According to r2SCAN, Ga2MgN4Si in I-42m has a θ_D from elastic constants of 727.0 K.
At the PBEsol level, Pt7Ti in P-6m2 shows a near-Fermi-level density of states (DOS, window half-width ≈ 0.2 eV) of 1.193 states/eV per atom, a Voigt–Reuss–Hill shear modulus of 75.27 GPa, an aggregate Young's modulus Y (VRH) of 206.8 GPa, a C11 of 412.6 GPa, a C12 of 214.4 GPa and a C13 of 202.8 GPa.